PBEsol run on SiC (P4₂/mnm), -3% strain applied along the [100] axis finished: energy relative to the unstrained structure = 9.128 meV atom⁻¹, applied uniaxial stress (σ > 0 for tension) = -8.828 GPa
PET-MAD-S 1.6 (machine-learned potential) run on HfAsN (P4/nmm) finished: volume = 16.7 Å3/atom